Computed values

Formula & Symmetry & Case & Functional & Remark & Result \\
\hline
Co3Zn & P-6m2 & neutral Zn vacancy, 36-atom cell, Zn-rich & DFT-r2SCAN & doubtful & formation enthalpy 1.19 eV \\
La2ScAg & P4mm & (110) surface, 10.0 Å film & WC & - & density of states N(E) averaged over approximately E$_{F}$ ± 0.2 eV 1.304 states/eV per atom \\
CuPbS$_{3}$Y & Pnma, #62 & Bi$_{\mathrm{Pb}}$, 1 out of 8 & r²SCAN+rVV10 & doubtful: it includes the strain energy of another functional's geometry & substitutional energy 1.83 eV \\
Ga$_{4}$PdSc & P2$_{1}$/m, #11 & Hg$_{\mathrm{Ga}}$ (10-fold site), 1 out of 16 & DFT-HSE06 & - & density of states N(E) averaged over approximately E$_{F}$ ± 0.4 eV 0.245 states/eV per atom \\